formula & space group & system & theory & result \\
\hline
Hf2ZrCN2 & C2 & - & SevenNet-0 (machine-learned potential) & G_Hill 113.7 GPa; aggregate Young's modulus Y (VRH) 294.3 GPa \\
WSeTe & P6₃mc & -0.75% (0001) biaxial strain & PBE+D3(BJ) & atomic volume 22 Å^3/atom \\